Calculations on interstitial N at the asymmetric 70° grain boundary (10 -6 -4 1)/(8 -6 -2 -9) in hcp Ru (site ranked 1 of 130 from the most stable by a learned potential, 0.99 solute atoms per nm²) with DFT-PBEsol (remark: not checked against measurements) yield a binding energy relative to the solute's most stable bulk Ru site, negative when bound of -2.20 eV.
Calculations on the reaction SiH2OCH(CH2N(CH3)2)(CH3)* → SiHOCH(CH2N(CH3)2)(CH3)* + H* on Ni/Si-terminated NiSi(111) with rev-vdW-DF2 (remark: not checked against measurements; the surface itself rearranges) yield an energy change of the surface reaction, each species adsorbed on its own of -0.42 eV.
With hybrid DFT (HSE06), we obtain for an O interstitial in m-hafnium(IV) oxide (charge +1, spin 1/2, about C1 symmetry, nucleus: O with 3 Hf at 2.05 to 2.13 Å and 1 O at 2.30 Å, 2.3 Å from the atom with the most spin) a l = 1 component of the spin population in the atom's PAW sphere of 0.087 electrons.
Calculations on an In atom (bonded to 5 O; 2.84 Å from the defect) at an O vacancy holding two H (charge +2; as one H on metal and a hydroxyl; the missing O was bonded to 3 In and 1 Ga; nearest metals Ga at 1.9 Å, In at 2.3 Å, In at 2.4 Å, In at 2.6 Å and In at 3.5 Å) in low-density amorphous InGaZnO4 (5.53 g/cm³) with DFT (r2SCAN) (remark: not checked against measurements; a learned potential made the glass; includes a lasting rearrangement of the glass; without the cell's charged background, about 0.2 eV higher per unit of positive charge; with the core hole its sign may differ) yield an initial-state In 1s core-level shift (CLS) from the mean In binding energy in the defect-free film of 0.22 eV and an In 1s binding energy shift in the initial-state approximation, relative to the same atom without the defect of 0.24 eV.
Calculations on the recoil ejection of F from the surface of bare p(2×2) buckled-dimer (100) surface of silicon modified by adding 13.5 fluorine atoms per square nanometer (kick along the outward normal to the F atom, which has 1 F-Si bond to the surface and is outermost, 1.18 nm² cell at 0 K) with r²SCAN molecular dynamics (remark: this method missed its lab check on differences between elements' cohesive energies; from the kinematics of one elastic head-on hit from behind, so not a sputtering threshold) yield a min. He ion impact energy for threshold recoil of 12.9 eV, a min. Ne ion impact energy for threshold recoil of 7.43 eV, a min. Ar ion impact energy for threshold recoil of 8.50 eV, a min. Kr ion impact energy for threshold recoil of 12.3 eV, a min. Xe ion impact energy for threshold recoil of 16.8 eV and an electron energy Ee required to produce the threshold recoil in a head-on elastic collision of 60.7 keV.
With DD-r²SCAN, we obtain for a Mo dopant on an Al site in alpha-aluminum(III) oxide (in its lowest form at each charge) (remark: the supercell may bias an open shell's anisotropy; not checked against measurements) a ∂E^f/∂ε_biax, (001) plane, tensile ε > 0, q = +1, EF = VBM of -137 meV/% and a dE_f/dε (uniaxial stress ∥ [100], tensile ε > 0, q = +1, EF = E_VBM) of -48 meV/%.
Calculations on the reaction CH3N(CH2)NH2* → CH3N(CH)NH2* + H* on Rh(111) with harmonic transition-state theory on rev-vdW-DF2 (remark: this method missed its lab check on barriers) yield a log10 of the forward rate coefficient in s⁻¹ at 200 °C of 7.9, a log10 of the forward rate coefficient in s⁻¹ at 300 °C of 8.8, a log10 of the forward rate coefficient in s⁻¹ at 400 °C of 9.5 and a base-10 logarithm of the per-site reverse rate constant in s⁻¹ at 300 °C and unit coverages of 7.0.
With r²SCAN-D4//ωB97X-D3(BJ), we obtain for the gas-phase dissociative ionization e⁻ + GeH3(iBu) → GeH2(iBu)⁺ + H + 2 e⁻ (remark: not checked against measurements) a thermochemical threshold at 0 K of 10.42 eV.
With transition-state theory on optB88-vdW//r²SCAN+rVV10, we obtain for the reaction Et2S2 → C2H5S* + C2H5S* (Et2S2 = diethyl disulfide) on bare W(110) surface (1.13 nm² cell, gas at 10 Pa) (remark: r2SCAN+rVV10 missed its lab check on sticking probabilities; a lower, reacted state exists; an upper limit; no saddle was found) a log10 of the reactive sticking coefficient at 250 °C of 0.0.
Calculations on gaseous GeH3GeH3 with ωB97X-D3(BJ) yield an electric dipole moment of 0.00 D.
Calculations on an ordered monolayer of the thiol C18H38S (R-SH → RS* + H*, R = octadecyl, H* on a surface anion) on bare wurtzite ZnO(10-10) (4.47 molecules per nm², 3 per cell) with r²SCAN+rVV10 on rev-vdW-DF2 geometries (remark: this kind of calculation missed its lab check; such changes were mostly too negative) yield a vacuum level shift ΔE_vac on coating, excluding band bending of -0.53 eV.
Calculations on gaseous OsOCl3 (name: trichlorooxoosmium) with ωB97M-V without VV10//ωB97X-D3(BJ) yield an electric dipole moment of 1.01 D.
Calculations on the model's 2 Ga atoms bonded to five O in the amorphous InGaZn4O7 in a stack of a-HfO2 on a-InGaZn4O7 with PBEsol on HSE06 geometries (remark: atoms' shifts narrowly missed their lab check; one small model of the interface) yield an average initial-state Ga 2p core-level shift relative to the mean binding energy inside the amorphous InGaZn4O7 of -0.23 eV, a minimum initial-state Ga 2p core-level shift relative to the mean line inside the amorphous InGaZn4O7 of -0.39 eV and a Ga 2p ΔBE_max (initial state, vs. a-InGaZn4O7 interior mean) of -0.08 eV.
With r²SCAN+rVV10, we obtain for the reaction O-H* + MoO2Cl2 → O-MoO2Cl* + HCl at a full inhibitor layer of butylphosphonic acid (bound by BuPO3H2 + OH* → PC4H10O3* + H2O; 3.4 per nm²) on a-SiO2 (4.1 OH/nm²) (1.45 nm² cell) (remark: an unconfirmed saddle; one patch of a glass that a learned potential made; the slab has a lower form) a Bader charge of the reacting O atom at the transition state of -1.47 e, a Bader charge of the reacting H atom at the transition state of 0.48 e, a Bader charge of the reacting Mo atom at the transition state of 2.61 e and a Bader charge of the reacting Cl atom at the transition state of -0.47 e.
With harmonic transition-state theory on RPBE//rev-vdW-DF2, we obtain for the reaction AlH(CH3)2Cl* + NiCl* → AlH(CH3)Cl* + Ni(CH3)Cl* on Al/Ni-terminated NiAl(110) (remark: the path may rise further; only an estimate, as no saddle converged) a common logarithm of the rate constant of the forward reaction in s⁻¹ per site, at 200 °C and unit coverages of 6.3, a common logarithm of the rate constant of the forward reaction in s⁻¹ per site, at 300 °C and unit coverages of 7.4, a common logarithm of the rate constant of the forward reaction in s⁻¹ per site, at 400 °C and unit coverages of 8.1 and a base-10 logarithm of the per-site reverse rate constant in s⁻¹ at 300 °C and unit coverages of 1.7.
With harmonic transition-state theory on rev-vdW-DF2, we obtain for *SiH2 → *SiH + *H over Mo(111) (remark: this method missed its lab check on barriers) a log10 of the forward rate coefficient in s⁻¹ at 200 °C of 12.2, a log10 of the forward rate coefficient in s⁻¹ at 300 °C of 12.4, a log10 of the forward rate coefficient in s⁻¹ at 400 °C of 12.5 and a base-10 logarithm of the per-site reverse rate constant in s⁻¹ at 300 °C and unit coverages of 9.0.
With DFT-PBEsol, we obtain for wurtzite Al0.75Sc0.25N with O on 12.5% of the anion sites and compensating vacancies on 4.17% of the cation sites (stress-free, one quasi-random Al34Sc12N42O6 cell, uniform polarization reversal through the layered hexagonal structure) a Psp (half the switching charge along c) of 105.3 μC/cm².
With optB88-vdW//rev-vdW-DF2, we obtain for the (20-21) surface of VSi2 (P6222) (outer planes as cut: VSi2/VSi2/Si/VSi at depths of 0.0/0.6/1.2/1.3 Å) (remark: not checked against measurements) a work function of 4.5 eV. When VSi2 (P6222) is measured, the work function is 3.2 eV (298 K).
Calculations on P_Ga substitutional defect at a 90° Shockley partial with As core in cubic gallium monoarsenide (F-43m) (Burgers vector 1/6⟨112⟩, line along ⟨110⟩, glide plane (111), core structure: glide set, with the double-period reconstruction, one defect per 16.0 Å of line) with HSE06 on r²SCAN geometries (remark: the same calculation in r2SCAN missed its lab check in Si; the core shifts or is rebuilt, so it depends on the defects' spacing; includes the potential of a charged line, which depends on the cell) yield a binding energy to the dislocation (positive = attractive) for a mid-gap Fermi level, charge state -1 at the core and +2 in the bulk of 1.09 eV.
Calculations on F at a substitutional site in cubic carbon (Fd-3m) (charge 0, spin 3/2, about C3v symmetry, nucleus: C with 4 C at 1.53 to 1.55 Å, 2.32 Å from the atom with the most spin, mean of 6 alike) with r²SCAN on HSE06 geometries (remark: a state with opposed spins is lower; not HSE06's ground state) yield a net spin within the atom's Voronoi cell of 0.037 electrons.
With hybrid DFT (HSE06), we obtain for a Co dopant on a Ga site in gallium mononitride (net spin 5 μB at charge +1 and 4 μB at charge 0) (remark: such values missed their lab check) an emission bandwidth at 0 K for electron capture by a center of charge +1 of 0.40 eV.
With hybrid DFT (HSE06), we obtain for polar orthorhombic (Pca21) ZrO2 with Tm on 12.5% of the cation sites and compensating vacancies on 3.12% of the O sites (stress-free, one quasi-random Zr28Tm4O62 cell) (remark: the polar phase is strongly distorted) a one third of the trace of the static dielectric tensor at fixed strain of 30.6, a static relative permittivity εr along the long axis a at constant strain of 25.3, a static relative permittivity εr along the b axis at constant strain of 27.7 and a static dielectric constant along the polar c axis at fixed strain of 38.7.
With r²SCAN + T-matrix and Boltzmann transport, we obtain for a Mo dopant on a C site in beta-carborundum (charge +2, Mo relaxed off the site, no free-carrier scattering, 1e20 defects/cm³) (remark: this method missed its lab check on dopants that give free carriers; the defect's scattering is probably a little low; may not be converged in the phonon mesh) a lattice thermal conductivity κL at 300 K including only the force-constant perturbation of the defect of 216 W m⁻¹ K⁻¹.
With optB88-vdW//rev-vdW-DF2, we obtain for the reaction Ti(N(CH3)2)2(NH2)* + H* → Ti(N(CH3)2)(NH2)* + HN(CH3)2* on N/Ti-terminated TiN(100) (remark: this method puts whole depositions too far uphill) an energy change of the surface reaction, each species adsorbed on its own of 0.28 eV.
With RPBE + harmonic transition-state theory on rescaled rev-vdW-DF2 geometries and vibrations, we obtain for inward diffusion of N at the Si-terminated MnP-type RhSi(011) surface (axes b < a < c, 1.3 N atoms/nm², from its most stable site up to 2.15 Å deep to that 2.15 to 4.3 Å deep) (remark: not checked against measurements; a whole plane shifted sideways, so it may depend on the slab's size) a decadic logarithm of the 200 °C rate coefficient in s⁻¹ of -2.1, a decadic logarithm of the 300 °C rate coefficient in s⁻¹ of 0.6 and a decadic logarithm of the 400 °C rate coefficient in s⁻¹ of 2.5.
Calculations on hexagonal Zr2NiAs2 (P63/mmc) (r2SCAN structure) with LAK + Boltzmann transport with a constant relaxation time (remark: the same calculation in r2SCAN missed its lab check on Hall coefficients for a constant mean free path) yield a 295 K ordinary Hall coeff. (low field, B along a, − for electrons, + for holes) of -37.2 ×10⁻¹⁰ m³/C, an ordinary Hall resistivity per unit field ρH/B at 295 K for weak B along c (negative for electron-like conduction) of -29.0 ×10⁻¹⁰ m³/C and a direction-averaged initial slope dρ_H/dB of the ordinary Hall resistivity at 295 K (negative if electron-like) of -34.5 ×10⁻¹⁰ m³/C.